Calculated properties

crystal & space group & case & method & remark & energy of substitution [eV] \\
\hline
ZrTi4 & C2/m & Sc substituting for Ti, 1 in 24 & r²SCAN & - & 0.23 \\
cubic ScCoCuSn & F$\bar{4}$3m & $\mathrm{Au_{Cu}}$, sublattice concentration 1/8 & r2SCAN+rVV10 & - & 0.00 \\
HfZrIr4Zn2 & P4/mmm & Ti substituting for Zr, 1 in 4 & r²SCAN & - & -0.16 \\
Cu2In3Ga & P-4m2 & Ag substituting for In (site 2 of 3), 1 in 12 & PET-MAD-S 1.6 (machine-learned potential) & - & 0.28 \\
tetragonal ScNi$_{9}$Ge$_{2}$ & P4/mmm & $\mathrm{Sn_{Ge}}$, sublattice concentration 1/8 & HSE06 & - & 0.45 \\
zircon ScVO$_{4}$ & - & $\mathrm{Re_{Sc}}$, sublattice concentration 1/6 & r2SCAN+rVV10 & - & 8.79 \\
orthorhombic Ba$_{5}$Ge$_{2}$Bi & Fmmm & $\mathrm{As_{Ge}}$, sublattice concentration 1/8 & LDA & doubtful: it includes the strain energy of another functional's geometry & -1.24 \\
chalcopyrite AgInTe$_{2}$ & - & $\mathrm{Y_{Ag}}$, sublattice concentration 1/8 & PET-OMAD-S+D3(BJ) (machine-learned potential) & - & -1.30 \\
TiAl3-type Pd$_{3}$In & I4/mmm & $\mathrm{Pt_{In}}$, sublattice concentration 1/8 & PBEsol & - & 1.83 \\
tetragonal Be$_{2}$SnSiP$_{4}$ & I$\bar{4}$ & $\mathrm{In_{Si}}$, sublattice concentration 1/5 & AM05 & doubtful: it includes the strain energy of another functional's geometry & 1.19 \\
LiNbO3-type ZnTiO3 & R3c & W substituting for Ti, 1 in 8 & r2SCAN-L & doubtful: it includes the strain energy of another functional's geometry & 4.54 \\
orthorhombic In$_{3}$AlAsSb$_{3}$ & Amm2 & $\mathrm{Pb_{Al}}$, sublattice concentration 1/4 & r²SCAN & doubtful & 1.22 \\
famatinite-type Cu$_{3}$AsSe$_{4}$ & - & $\mathrm{Na_{Cu}}$ (site 2 of 2), sublattice concentration 1/15 & HSE06 & - & -0.74 \\
In3Ga3As2Sb4 & Pmm2 & Zn substituting for Ga (site 1 of 3), 1 in 6 & TPSS & doubtful: it includes the strain energy of another functional's geometry & 0.47 \\
rhombohedral Y$_{3}$Zr$_{3}$TaN$_{8}$ & R$\bar{3}$m & $\mathrm{Nb_{Zr}}$, sublattice concentration 1/12 & SG4 & doubtful: it includes the strain energy of another functional's geometry & 1.31 \\
NiGaSn & F-43m & Ge substituting for Ga, 1 in 8 & LDA & doubtful: it includes the strain energy of another functional's geometry & 0.39 \\